formula & symmetry & case & method & remark & binding energy of interstitial B to the vacancy (positive if they attract, without zero-point energy) [eV] & binding energy of interstitial B to the vacancy (positive if they attract, with zero-point energy from r2SCAN) [eV] \\
\hline
NiAl & Pm-3m & B bound to the Ni vacancy, B next to 8 Al and 6 Ni & r²SCAN+rVV10 on rescaled r²SCAN geometries & not checked against measurements & 1.41 & 1.49 \\
TiSi & Pnma & B trapped at a vacancy of Si, B next to 2 Si and 7 Ti & PBEsol on rescaled r²SCAN geometries & not checked against measurements & 3.64 & 3.68 \\